GGA-PBE predicts that Vac_Te^× (site 2 of 3) in ordered ZnSe0.5Te0.5 in P3m1 (supercell size: 36 atoms) has a mean outward shift of the defect site's first shell of neighbours of -0.133 Å and a largest shift of a host atom of 0.837 Å.
PET-OMat-S (machine-learned potential) gives N_i^× in Al2 N1 P1 in R3m (28 atoms per supercell, pure elements as reference) a defect formation energy of 1.3 eV.
rev-vdW-DF2 predicts that a neutral Mo vacancy (next to 2 S, 2 Se and 2 Te) in Mo4S3Se2Te3 in Cm (24-atom cell) has a mean outward shift of the defect site's first shell of neighbours of -0.018 Å and a largest shift of a host atom of 0.422 Å.
GGA-PBE gives the (110) surface of InN in F-43m (3.6 Å film) a surface energy of 1.0 J/m².
GGA-PBEsol predicts that Zn_Tl (site 5 of 5) in Cd1 Li6 Tl5 in P3m1 (1 out of 15) has a lattice constant a of 4.777 Å, a lattice constant c of 12.03 Å, a mean distance from the doped site to its 14 nearest neighbours of 3.079 Å and a change in volume per atom of -1.800 %.
r²SCAN gives the (11-20) facet of Al3 As2 P1 in P3m1 (9.9 Å thick) a surface energy of 0.9 J/m².
GGA-PBEsol gives Vac_Ca^× (4-fold site) in Ca3 H2 Sn1 in Cmcm (24 atoms per supercell, pure elements as reference) a defect formation energy of 3.5 eV.
LDA predicts that P substituting for O (next to 1 Nb) in B-Nb2O5 in C2/c (1 in 20) (remark: doubtful) has a net spin moment of the cell of 0.390 μB and a largest spin moment on one atom of 0.129 μB.
SevenNet-l3i5 (machine-learned potential) predicts that Zr_La in Cu1 La1 O1 Se1 in P4/nmm (1 out of 8) has a substitution energy of 1.6 eV.
GGA-PBEsol gives La_i^× in Chevrel-phase LaMo6S8 (30 atoms per supercell, pure elements as reference) (remark: doubtful: it includes the strain energy of another functional's geometry) a defect formation energy of -0.5 eV.
GGA-PBE gives Al1 Ga1 In2 N4 in Pm a calculated band gap of 0.8 eV.
PBE+D3(BJ) predicts that As3 F4 H16 P1 in Cm has an energy of formation of -0.4 eV per atom.